First-principles data

* the aqueous cleavage of the Si-Si bond of SiH2(OH)-SiF3 (a cluster model of silicon) by water, 3 further explicit waters, in pure water, an alternative to the lowest path found, associative path: ωB97M-V/C-PCM//B3LYP-D4 (remark: this method missed its lab check; the vibrations don't confirm a saddle) overall free-energy barrier ΔG‡ (25 °C, largest climb from the reactants or any earlier minimum) 61.8 kJ mol⁻¹
* Mo2 adsorbed on CH3-terminated α-cristobalite SiO2(101) (4.9 Si-CH3/nm²), lowest flat-lying form: r2SCAN+rVV10 (remark: the flat form isn't level) shortest Mo-Mo bond length in the cluster 2.01 Å, nearest-neighbour distance to surface H 2.68 Å, net atomic charge summed over the cluster, Bader method 0.10 e, μ_spin(cluster), Hirshfeld 0.1 μB, energy to detach the cluster from the support with its shape held frozen (positive if bound) 0.32 eV
* amorphous 1:1:4 indium-gallium-zinc oxide, O atom (bonded to 1 In and 3 Zn; 3.17 Å from the defect) at an O vacancy holding one H (charge -1; as H on metal; the missing O was bonded to 1 In, 1 Ga and 2 Zn; nearest metals Zn at 1.6 Å, In at 1.6 Å, Zn at 2.1 Å, Zn at 2.4 Å and Ga at 2.9 Å): r2SCAN (remark: such values missed their lab check; a learned potential made the glass; it may ionize in a larger cell; metals trap two of the electrons, and in HSE06 such forms are almost never as stable as charge +1) ¹⁷O C_Q 3.06 MHz, quadrupolar asymmetry parameter ηQ 0.40
* amorphous InGaZnO4 (cooled at 3 K/ps), 14 O atoms (those within 4 Å of the defect) at an O vacancy holding one H (charge +1; as H on metal; the missing O was bonded to 1 In, 1 Ga and 1 Zn; nearest metals In at 1.7 Å, Ga at 2.1 Å, Zn at 2.2 Å, Zn at 2.8 Å and Ga at 3.0 Å): r2SCAN (remark: not checked against measurements; a learned potential made the glass; without the cell's charged background, about 0.2 eV higher per unit of positive charge) initial-state ⟨EB(defect) − EB(no defect)⟩ for the O 1s level of the same atoms -0.02 eV
* F in place of one Ti atom 4.7 Å below the Si-terminated C54-TiSi2(111) surface, axes a < b < c, F relaxes off the site: RPBE on rescaled rev-vdW-DF2 geometries (remark: the same calculation in rev-vdW-DF2 missed its lab check on pure metals; the clean surface is partly reconstructed) F_Ti defect formation energy with chemical potentials fixed by gas-phase HF minus ½ H2 for F and the elemental solid for Ti 4.65 eV
* a-HfO2 functionalized with OH at 6.7 groups/nm², N atom (bonded to 2 H and N, and to Hf of the surface) of intact adsorbed N2H4, coverage 0.84 per nm²: r2SCAN ΔSCF on r2SCAN+rVV10 geometries (remark: not checked against measurements; one small patch, and a learned potential made the glass) N 1s core-electron binding energy shift (ΔCEBE) relative to N bound to 2 H and N in an isolated N2H4 molecule -0.03 eV, initial-state contribution to the N 1s core-level shift relative to N bonded to 2 H and N in gas-phase N2H4 1.73 eV, core-hole screening contribution to the N 1s binding energy shift with respect to N bound to 2 H and another N in gaseous N2H4 -1.76 eV
* gas-phase reaction [V(OH)4]2 → 2 V(OH)4: r2SCAN-D4//PBE0-D3(BJ) (remark: not checked against measurements; a ground state's spin is unsure) dissociation enthalpy at 298 K 96.4 kJ mol⁻¹
* amorphous 1:3:6 indium-gallium-zinc oxide, Ga atom (bonded to 4 O; 3.57 Å from the defect) at interstitial H (charge +1; as a hydroxyl; nearest metals Zn at 2.4 Å, Ga at 2.5 Å, Zn at 2.6 Å, Zn at 2.8 Å and Zn at 2.9 Å): HSE06 on r2SCAN geometries (remark: such values missed their lab check; a learned potential made the glass) ⁷¹Ga quadrupolar coupling constant C_Q 20.2 MHz
* wurtzite-type GaN with dysprosium substituted on 16.7% of the cation sites, stress-free, one quasi-random Ga40Dy8N48 cell, lowest unconstrained path found for polarization reversal in 48 formula units: r2SCAN+rVV10 (remark: not checked against measurements) transition-state energy for polarization switching, relative to the initial polar state 92.9 meV per formula unit
* (2×1) Si(100) with one chlorine atom chemisorbed on each atom of the surface dimers, etch step (*Si)2(*SiCl)SiCl + H2O(g) → (*Si)2(*SiCl)Si(OH) + HCl(g) (H2O replacing Cl), 1.18 nm² cell: HSE06-D3(BJ)//r2SCAN+rVV10 (remark: r2SCAN+rVV10 missed its lab check on barriers) activation barrier relative to the adsorbed reactants 0.84 eV, transition state energy ETS referenced to the free reactants 0.53 eV, E(TS) − E(adsorbed products) 0.30 eV, overall activation energy (maximum energy rise from any state to any later state, desorption included) 0.84 eV
* a 5-atom Ir cluster on bare TiN(100), unreacted with the surface: r2SCAN+rVV10 (remark: this method missed its lab check; a larger cell may hold a lower, longer shape) energy of the heaped or upright form less the flat-lying form -1.01 eV
* gaseous TaF3(OH), name: trifluoro(hydroxo)tantalum: ωB97M-V//ωB97X-D3(BJ) weight of Ta-centered 5d orbitals in the relaxed anion's excess-electron orbital 59 %, weight of Ta-centered 6s orbitals in the relaxed anion's excess-electron orbital 39 %, root-mean-square orbital radius r_rms of the excess electron (relaxed anion) 1.7 Å
* 4H-silicon carbide, Pt interstitial, net spin 0 μB at charge +2 and 1 μB at charge +1: HSE06 (remark: such values missed their lab check) Franck–Condon shift dFC in charge state +2, from the geometry of charge state +1 0.68 eV, mean number of phonons emitted (Huang–Rhys factor) on relaxing in charge state +2 from the charge +1 geometry 24, effective phonon energy at charge +2, +2/+1 configuration coordinate 26 meV, Franck–Condon shift dFC in charge state +1, from the geometry of charge state +2 0.48 eV, mean number of phonons emitted (Huang–Rhys factor) on relaxing in charge state +1 from the charge +2 geometry 18, effective phonon energy at charge +1, +2/+1 configuration coordinate 22 meV
* an adlayer of atomic N on Si-terminated PtSi(011) (axes b < a < c), 1.58 nm² cell: rev-vdW-DF2 (remark: the surface itself rearranges; at best metastable in rev-vdW-DF2; lies above a mixture of thinner and denser layers in rev-vdW-DF2; may be far too high, as forms that rebuild the surface were set aside) electron work function at a surface coverage of 7.6 nm⁻² 6.11 eV, mean Bader charge per adsorbate at 7.6 per nm² -1.70 e
* GeSi3 [P-4m2], Pb on Ge's site, an ordered alloy: DD-RSH-CAM (remark: this method missed its lab check) sole stable charge state 0.00 e
* O interstitial in 1:2:1 (In:Ga:Zn) amorphous In-Ga-Zn oxide, at a site where it rests at charge 0 as a peroxide ion, with O bonded to In at 2.14 Å, In at 2.20 Å, and O bonded to Zn at 2.01 Å, Zn at 2.21 Å, In at 2.25 Å: HSE06 (remark: a learned potential made the glass; not checked against measurements, and a related check on crystals missed; a single hole may be bound too weakly; one site in one model) effective correlation energy U_eff -1.21 eV
* amorphous Si3N4 surface with 4.3 NH2 nm⁻² and 4.3 NH nm⁻², reaction RuCpEt(CO)2 → Ru(C5H5)Et(CO)* + CO (RuCpEt(CO)2 = dicarbonyl(cyclopentadienyl)(ethyl)ruthenium) at a full inhibitor layer of acetic acid (bound by AcOH + NH2* → C2H3O2* + NH3; 4.3 per nm²), less one molecule per cell,, 1.16 nm² cell: ωB97M-V//r2SCAN+rVV10 (remark: not checked against measurements; its edge-sharing tetrahedra may be unusually reactive; one patch of a glass that a learned potential made; the separated products may be too high; the slab has a lower form) ΔE_rxn (separated reactants → separated products) 0.62 eV
* the reaction cyclo[CCCH2CH2CHCHCHCH2]* → cyclo[CCCH2CHCHCHCHCH2]* + H* on Al/Ir-terminated IrAl(110): RPBE//rev-vdW-DF2 (remark: not checked against measurements) ΔE_rxn (species adsorbed separately) -0.44 eV
* hydroxylated monoclinic ZrO2(-111), with 4.5 bridging OH per nm², Zr atom (in C6H18N3Zr; bonded to 3 N, and to 2 O of the surface) of the adsorbed product of the step O-H* + Zr(NMe2)4 → O-Zr(NMe2)3* + HNMe2, coverage 0.75 per nm²: PBEsol ΔSCF on r2SCAN+rVV10 geometries (remark: not checked against measurements; the product may have lower forms; less sure for a transition metal in a compound) core-level Zr 3d5/2 binding-energy shift (relative to Zr bonded to 4 N in gaseous Zr(NMe2)4) 0.06 eV
* amorphous In-Zn-O with In:Zn = 1:1, O atom (bonded to 2 In and 1 Zn; to 2 In and 2 Zn without the defect; 3.39 Å from the defect) at an O vacancy holding one H (charge -1; as H on metal; the missing O was bonded to 2 In and 1 Zn; nearest metals In at 1.9 Å, Zn at 2.1 Å, In at 2.2 Å, In at 3.2 Å and Zn at 3.6 Å): r2SCAN (remark: not checked against measurements; a learned potential made the glass; the structure isn't a minimum in HSE06; it may ionize in a larger cell; metals trap two of the electrons, and in HSE06 such forms are almost never as stable as charge +1; without the cell's charged background, about 0.2 eV higher per unit of positive charge; with the core hole its sign may differ) O 1s binding energy shift without final-state effects, relative to the O average in the defect-free film 0.22 eV, O 1s binding energy shift in the initial-state approximation, relative to the same atom without the defect -0.12 eV
* one Ga atom on a free-standing octahedral (1T) PtS2 monolayer missing one S atom from its upper face, where it lands from above, in a periodic sheet of 47 atoms: r2SCAN+rVV10 HOMO energy relative to the vacuum level on the atom's side -5.68 eV, bottom empty electronic level, measured from the vacuum level on the side where the atom sits -5.04 eV
* amorphous 1:1:2 indium-gallium-zinc oxide, In atom (neighbours O at 2.06, 2.07, 2.10, 2.30 and 2.34 Å; nearest metal Ga at 3.08 Å; 5.64 Å from the defect) at an O vacancy (charge +1; the missing O was bonded to 1 In and 2 Zn; nearest metals Zn at 2.0 Å, Zn at 2.3 Å, In at 2.3 Å, Ga at 3.3 Å and Ga at 3.5 Å): LAK on r2SCAN geometries (remark: not checked against measurements; a learned potential made the glass; it may ionize in a larger cell; the isotropic part lacks core polarization; this form is never the stable one in HSE06) ¹¹⁵In isotropic hyperfine coupling constant 117 MHz, weakest principal hyperfine coupling to the indium-115 nucleus 116 MHz, intermediate-magnitude principal value of the ¹¹⁵In hyperfine tensor 117 MHz, principal ¹¹⁵In hyperfine coupling constant of greatest magnitude 118 MHz
* cubic nickel [No. 225], bound vacancy–carbon pair, ferromagnetic, C next to 6 Ni, including the vacancy's formation, C taken from diamond: RPBE (remark: not checked against measurements) E_sol (no ZPE) 1.86 eV
* Zn adatom on free-standing O-doped 1H-WS2 monolayer (one upper-face S replaced by O): r2SCAN+rVV10 (remark: this method missed its lab check) binding strength at the deepest site, measured from the isolated atom (positive if bound) 0.31 eV, ETS − E_free atom for penetration through the sheet 5.87 eV, energy change on moving one Zn atom from the bulk to its most stable site 1.37 eV, saddle-point energy for Zn permeation through the sheet, relative to bulk Zn 7.55 eV, most favourable site energy, adatom on the perfect sheet taken as zero -0.15 eV, energy of the penetration transition state referenced to the adatom on the pristine sheet 6.04 eV
* gaseous Hf(NH2)3, name: triamidohafnium: ωB97M-V without VV10//ωB97X-D3(BJ) (remark: not checked against measurements) average static electronic dipole polarizability 12.5 Å^3
* Si3N4/GaN(1-100) interface, mean line of the regular Ga atoms inside the GaN in a stack: r2SCAN ΔSCF on HSE06 geometries (remark: one small model of the interface) offset of the GaN-VBM-referenced Ga 2p binding energy from the vacuum-referenced value for GaCl3 vapor -10.57 eV
* the reaction MoF6* + SiCl3* → MoF5* + SiCl3F* on Si-terminated tetragonal MoSi2(112): r2SCAN+rVV10//rev-vdW-DF2 (remark: this method puts whole depositions too far uphill) ΔE_rxn (species adsorbed separately) -0.15 eV
* beta-gallium oxide [No. 12], substitutional Al on the Ga site paired with an O self-interstitial, charge -1, spin 1/2, on the Ga site with 6 O at a mean 2.00 Å, about C1 symmetry, nucleus: Ga with 5 O at 1.87 to 2.00 Å, 2.0 Å from the atom with the most spin: HSE06 (remark: this charge is never the stable one; the isotropic part lacks core polarization) gallium-69 hyperfine parameter along the principal axis of weakest coupling -77.8 MHz, middle principal value of A(⁶⁹Ga) by magnitude -79.1 MHz, principal value of A(⁶⁹Ga) with the greatest magnitude -82.7 MHz
* IrO2 [P42/mnm], Ru migration by the vacancy mechanism, on Ir's site, paired with a vacancy of Ir: PBEsol on r2SCAN geometries (remark: not checked against measurements) vacancy–solute binding energy, positive for attraction 0.03 eV
* gas-phase dissociative ionization e⁻ + SiMe3Cl → SiMe3⁺ + Cl + 2 e⁻: PBE0-D3(BJ)//ωB97X-D3(BJ) (remark: not checked against measurements) thermochemical threshold at 0 K 11.18 eV
* cubic indium oxide, substitutional Si on the In site paired with a vacancy on the In sublattice, in its lowest form at each charge: HSE06 (remark: not checked against measurements) relaxation volume in charge state -2 with the Fermi level at the valence band maximum 1.8 Å^3, relaxation volume for q = -2, EF at the CBM -10.1 Å^3, lower bound over defect orientations of the formation energy change per unit tensile biaxial strain in the (001) plane, charge -2, Fermi level at VBM -113 meV/%, upper bound over defect orientations of the formation energy change per unit tensile biaxial strain in the (001) plane, charge -2, Fermi level at VBM 39 meV/%, lowest slope of formation energy vs. tensile strain among defect orientations, uniaxial stress along [110], charge -2, Fermi level at the valence band maximum -136 meV/%, strain coefficient of the formation energy (tension positive) for uniaxial loading along [110] with free lateral relaxation, most positive over orientations, charge -2, Fermi level at EV 89 meV/%
* the gas-phase dissociative ionization e⁻ + SnH2(thf) → SnH2⁺ (as loosely held pieces) + THF + 2 e⁻, thf: tetrahydrofuran: ωB97M-V//ωB97X-D3(BJ) (remark: not checked against measurements) thermochemical threshold at 0 K 8.43 eV